Simulation summary

SnRh2RuSc4 (R-3m), Zn-on-Sn substitution (Zn_Sn), 1/4 substitution; PBEsol; density of states within about 0.4 eV of the Fermi level 0.516 states/eV per atom
Hf2Ti2Al3 (Cmmm); PBEsol; density of states within about 0.4 eV of the Fermi level 0.602 states/eV per atom
PdCaAs2 (P21/m), Ga-on-As substitution (Ga_As) (4-fold site), 1/16 substitution; r2SCAN; density of states within about 0.4 eV of the Fermi level 0.337 states/eV per atom
CaMg8Pd4 (C2/m); HSE06; density of states within about 0.4 eV of the Fermi level 0.365 states/eV per atom
HfTiCrN3 (P3m1), neutral missing Cr atom (v_Cr), 24-atom supercell; r2SCAN (remark: not the ground state); density of states within about 0.4 eV of the Fermi level 0.299 states/eV per atom; spin polarisation near the Fermi level -9.86 %; net spin moment of the cell 6.064 μB; largest spin moment on one atom 2.307 μB
Hf4Co7Ge6 (Im-3m), In substituting for Hf, 1 in 8; HSE06; density of states within about 0.4 eV of the Fermi level 0.405 states/eV per atom
CV2 (P-3m1); vdW-DF3-opt1; density of states within about 0.4 eV of the Fermi level 0.623 states/eV per atom
Sn4S5SeTe2 (Pm), P-on-S substitution (P_S) (site 3 of 5), 1/10 substitution; r2SCAN+D3(BJ); density of states within about 0.4 eV of the Fermi level 0.188 states/eV per atom
AlZnMg6 (P3m1); r2SCAN+D4; density of states within about 0.4 eV of the Fermi level 0.364 states/eV per atom
CoFe2Ge (F-43m); r2SCAN; density of states within about 0.4 eV of the Fermi level 0.576 states/eV per atom; spin polarisation near the Fermi level -24.63 %; largest spin moment on one atom 2.799 μB
Ga3InN2As2 (Cmm2), Sn-on-In substitution (Sn_In), 1/4 substitution; vdW-DF2; density of states within about 0.4 eV of the Fermi level 0.120 states/eV per atom
Pt3ZrCa2Ge4 (P-4m2); MS-B86bl; density of states within about 0.4 eV of the Fermi level 0.444 states/eV per atom
NiUB4 (I4/mmm); PBEsol; density of states within about 0.4 eV of the Fermi level 0.957 states/eV per atom; spin polarisation near the Fermi level 26.35 %; largest spin moment on one atom 0.805 μB
Ta8Ge5 (R-3m), Sn-on-Ge substitution (Sn_Ge) (12-fold site), 1/10 substitution; BEEF-vdW; density of states within about 0.4 eV of the Fermi level 0.607 states/eV per atom
ZrLaTe3 (C2/m), neutral missing Zr atom (v_Zr), 30-atom supercell; optPBE-vdW; density of states within about 0.4 eV of the Fermi level 0.420 states/eV per atom
HgIn4Te3 (P2/c), As-on-Te substitution (As_Te) (site 2 of 3), 1/12 substitution; r2SCAN+SOC; density of states within about 0.4 eV of the Fermi level 0.353 states/eV per atom
GaMoTi (I4mm); r2SCAN; density of states within about 0.4 eV of the Fermi level 0.868 states/eV per atom
SnAl3Sr2 (R-3m); MS1; density of states within about 0.4 eV of the Fermi level 0.403 states/eV per atom
BiInMg2 (P4/mmm), Sb-on-Bi substitution (Sb_Bi), 1/8 substitution; r2SCAN+SOC; density of states within about 0.4 eV of the Fermi level 0.356 states/eV per atom
Al4Cu3Ag2Ti (Cm), Cd-on-Ag substitution (Cd_Ag) (13-fold site), 1/6 substitution; HSE06; density of states within about 0.4 eV of the Fermi level 0.351 states/eV per atom
CuLaO3 (Imma), neutral missing O atom (v_O) (5-fold site), 40-atom supercell; PBEsol; density of states within about 0.4 eV of the Fermi level 0.256 states/eV per atom
UPS (P4/nmm), Cl-on-S substitution (Cl_S), 1/8 substitution; PBEsol; density of states within about 0.4 eV of the Fermi level 1.622 states/eV per atom; spin polarisation near the Fermi level 61.15 %; net spin moment of the cell 16.34 μB; largest spin moment on one atom 1.715 μB
Co4Al5Si (P-1); HSE06; density of states within about 0.4 eV of the Fermi level 0.372 states/eV per atom
In4Mg4Ba5 (P-1), neutral H interstitial (H_i), 26-atom supercell; r2SCAN+SOC; density of states within about 0.4 eV of the Fermi level 0.728 states/eV per atom
ZnPt3La4 (Pmm2), neutral missing La atom (v_La) (next to 3 Pt and 4 Zn), 32-atom supercell; r2SCAN; density of states within about 0.4 eV of the Fermi level 0.776 states/eV per atom
Ni4RhHf (F-43m), Mn-on-Rh substitution (Mn_Rh), 1/4 substitution; HSE06; density of states within about 0.4 eV of the Fermi level 0.427 states/eV per atom; spin polarisation near the Fermi level -36.87 %; net spin moment of the cell 11.89 μB; largest spin moment on one atom 4.242 μB
NiCu2Al (Cm); r2SCAN; density of states within about 0.4 eV of the Fermi level 0.480 states/eV per atom
gamma-VH2; TASK; density of states within about 0.4 eV of the Fermi level 0.473 states/eV per atom
Pd5In (R32), Au substituting for Pd (next to 2 In and 10 Pd), 1 in 20; HSE12 (remark: doubtful); density of states within about 0.4 eV of the Fermi level 0.322 states/eV per atom
Zn2Ag5Ca2 (P4/mmm), Ga-on-Zn substitution (Ga_Zn), 1/8 substitution; r2SCAN; density of states within about 0.4 eV of the Fermi level 0.365 states/eV per atom
Ac4CoCl5 (C2/m), neutral Ac interstitial, 30-atom cell; PBEsol; density of states within about 0.4 eV of the Fermi level 0.516 states/eV per atom; spin polarisation near the Fermi level 3.21 %; largest spin moment on one atom 0.093 μB
CoIr3Zr4 (Pm); r2SCAN; density of states within about 0.4 eV of the Fermi level 0.631 states/eV per atom